Calculated properties

Ag2MnTeO6 [P-31c] | PBE | D_calc: 6.21 g/cc | E_hull (compound itself excluded from the hull): -19 meV/atom | E_coh: 3.92 eV/atom
BaBiF6 [R-3] | r²SCAN+rVV10 | D_calc: 6.30 g/cc | E_hull (compound itself excluded from the hull): 87 meV/atom | E_coh: 4.28 eV/atom
Rb4Li2Y3H11 [I4mm] | PBE | D_calc: 2.65 g/cc | E_hull (compound itself excluded from the hull): 54 meV/atom | E_coh: 2.59 eV/atom | density of states at the Fermi level: 0.20 per eV per atom
Y2Cu2SeS3 [P-1] | r2SCAN | D_calc: 5.20 g/cc | E_hull (compound itself excluded from the hull): 5 meV/atom | E_coh: 4.99 eV/atom
Ag2CrF6 [P42/mnm] | r²SCAN+U | D_calc: 5.01 g/cc | E_hull (compound itself excluded from the hull): 17 meV/atom | density of states at the Fermi level: 0.52 per eV per atom
Ni6GeBi3S4 [Cm] | r²SCAN+rVV10 | D_calc: 8.07 g/cc | E_hull (compound itself excluded from the hull): 29 meV/atom | E_coh: 4.15 eV/atom | density of states at the Fermi level: 0.29 per eV per atom
Ba3Al2Si2 [Immm] | PBE | D_calc: 3.93 g/cc | E_hull (compound itself excluded from the hull): -14 meV/atom | E_coh: 3.47 eV/atom | density of states at the Fermi level: 0.49 per eV per atom
VBrCl2 [C2/m] | r2SCAN | D_calc: 3.22 g/cc | E_coh: 3.63 eV/atom
SbPO2F4 [P-1] | r²SCAN+D4 | D_calc: 3.57 g/cc | E_hull (compound itself excluded from the hull): 15 meV/atom
CoF3 [Cmmm] | r²SCAN+U | D_calc: 3.51 g/cc | E_hull (compound itself excluded from the hull): 29 meV/atom; vs observed: CoF3 (hexagonal, R-3c): density = 3.88 g/cm³
Ba2AuTl [Cmcm] | r2SCAN | D_calc: 8.00 g/cc | E_hull (compound itself excluded from the hull): 175 meV/atom | E_coh: 2.88 eV/atom | density of states at the Fermi level: 0.59 per eV per atom
Nb2V2O7F5 [P1] | r²SCAN+rVV10 | D_calc: 3.83 g/cc | E_hull (compound itself excluded from the hull): 44 meV/atom | E_coh: 5.93 eV/atom
Be3Al2Si5C8 [P3m1] | LDA | D_calc: 3.11 g/cc
CaY2Ni3Sb3 [Imm2] | PBE | D_calc: 6.44 g/cc | E_hull (compound itself excluded from the hull): 44 meV/atom | E_coh: 4.41 eV/atom | density of states at the Fermi level: 0.49 per eV per atom
KCuO2 [Cmcm] | PBE | D_calc: 2.74 g/cc | E_hull (compound itself excluded from the hull): 56 meV/atom | E_coh: 3.63 eV/atom
AsI3 [Fdd2] | r²SCAN+D4 | D_calc: 4.78 g/cc | E_hull (compound itself excluded from the hull): 5 meV/atom; vs observed: AsI3 (hexagonal, R-3): density = 4.73 g/cm³ (298 K)